First-principles data

r²SCAN gives zinc blende Ga0.75Sc0.25N with Lu on 2.08% of the cation sites (stress-free, one quasi-random Ga35Sc12LuN48 cell) (remark: not checked against measurements) a cell parameter a of 4.606 Å.
LDA predicts that wurtzite AlN with 50% Sc on the cation sublattice, the Sc atoms filling neighboring basal planes in turn (variable-cell relaxation to zero stress, Al24Sc24N48 supercell) has a cell parameter a of 3.278 Å and a c-axis length of 5.127 Å.
r²SCAN+rVV10 gives rock-salt Al0.67Sc0.33N doped with 50 at.% Ga (cation basis) (zero pressure, one Ga24Sc16Al8N48 SQS) a cell parameter a of 4.290 Å.
r²SCAN+rVV10 predicts that perovskite-phase SrHfO3 (epitaxial (001) film, in-plane biaxial strain of 0%, orthorhombic Pnma, pseudocubic cell with a ≤ b) (remark: not checked against measurements) has a lattice parameter along the a axis of 4.075 Å, a unit-cell edge length b of 4.075 Å, a cell length c of 4.077 Å, a V/Z of 67.71 Å³, an average cation–anion–cation bond angle between linked octahedra of 157.5 ° and a greatest deviation of any interaxial angle from 90° of 0.3 °.
r²SCAN+rVV10 gives polar orthorhombic (Pca21) Hf0.5Zr0.5O2 with Y on 12.5% of the cation sites and W on 6.25% of the cation sites (stress-free, one quasi-random Hf13Zr13Y4W2O64 cell) (remark: not checked against measurements) a cell parameter a of 5.284 Å, a cell parameter b of 5.071 Å and a c-axis length of 5.093 Å.
r²SCAN predicts that wurtzite Ga0.75Sc0.25N with Al on 25% of the cation sites (stress-free, one quasi-random Ga24Sc12Al12N48 cell) has a cell parameter a of 3.257 Å and a c-axis length of 5.142 Å.
PBEsol gives wurtzite AlN alloyed with Mg and Hf at 25% and 25% of the cation sites, respectively (zero pressure, one Al24Mg12Hf12N48 SQS) (remark: not checked against measurements) a cell parameter a of 3.331 Å and a c-axis length of 4.967 Å.
r²SCAN gives wurtzite GaN alloyed with Mg and W at 37.5% and 12.5% of the cation sites, respectively (zero pressure, one Ga24Mg18W6N48 SQS) (remark: not checked against measurements) a cell parameter a of 3.304 Å and a c-axis length of 5.213 Å.